PBE+U run on DyEu₂Fe₆Sn₅ (Immm, No. 71) finished: cell length a = 4.415 Å, lattice constant b = 10.20 Å, unit-cell parameter c = 12.66 Å
MACE-MPA-0 (machine-learned potential) run on ordered Cs₂GeCl₂I₀.₅Br₁.₅ (Amm2, No. 38) finished: E_f = -1.52 eV per atom